La3Zn4Sn4 [Immm] by DFT (r2SCAN) => real part of the dielectric function at 633 nm 5.1, absorptive part ε_2 of the complex permittivity for 633 nm light 20
orthorhombic Yb3Cu6Sn5 [Immm, #71] by DFT (r2SCAN) => reflectance at 450 nm 50 %, reflectance at 550 nm 54 %, reflectance at 633 nm 55 %, reflectance at 650 nm 55 %
hexagonal HfMnB4 [P6/mmm, #191] by DFT (r2SCAN) => size of the Mn NMR quadrupolar coupling C_Q 14.5 MHz, highest nuclear quadrupole resonance frequency of manganese 4.36 MHz, electric field gradient V_zz at B 0.64 ×10²¹ V/m², EFG asymmetry parameter η at the B site 0.00, size of the B NMR quadrupolar coupling C_Q 0.632 MHz, highest nuclear quadrupole resonance frequency of boron 0.316 MHz
triclinic C12H26Br2CaN6O8 [P-1, #2] by r2SCAN+rVV10 => theoretical min. direct gap 4.70 eV
monoclinic tartaric acid [P2_1, #4] by r2SCAN+rVV10 shifted to the HSE06 gap => E_onset (direct absorption, α = 1/μm) 6.12 eV, theoretical absorption onset relative to the band gap 0.02 eV, E_onset (direct absorption, α = 10/μm) 6.35 eV, α_direct at λ = 589 nm 0.00 per μm, ideal solar cell efficiency for a 0.5 μm thick absorber with direct absorption only 0.0 %
Y2CoZn [P4/mmm] by DFT (r2SCAN) => shortest Y–Co bond length 2.95 angstrom, shortest Y–Zn bond length 3.09 angstrom
tetragonal UCuP2 [I4/mmm, #139] by DFT (r2SCAN) => U 6d projected DOS at the Fermi level (states/eV per U atom) 0.25, U 5f projected DOS at the Fermi level (states/eV per U atom) 1.81, Cu 3d projected DOS at the Fermi level (states/eV per Cu atom) 0.044, P 3p projected DOS at the Fermi level (states/eV per P atom) 0.18
orthorhombic Y2PdSi3 [Imm2, #44] by DFT (r2SCAN) => mean atoms-in-molecules (AIM) charge on Y 1.71 e, mean atoms-in-molecules (AIM) charge on Pd -1.38 e, mean atoms-in-molecules (AIM) charge on Si -0.68 e
monoclinic K2CuAsCl6 [C2, #5] by r2SCAN+rVV10 shifted to the HSE06 gap => theoretical absorption onset relative to the band gap 0.76 eV, E_onset (direct absorption, α = 10/μm) 3.07 eV, α_direct at λ = 589 nm 0.00 per μm, ideal solar cell efficiency for a 0.5 μm thick absorber with direct absorption only 4.0 %
triclinic C36H30Cl4O2P2Ti [P-1, #2] by r2SCAN+rVV10 => formation energy -0.21 eV atom⁻¹
trigonal Mg7Pd2Ag [P3m1, #156] by DFT (r2SCAN) => cell volume per atom 20.2 Å³ per atom
rhombohedral MgNiO2 [R-3m, #166] by hybrid DFT (HSE06) => theoretical min. direct gap 5.22 eV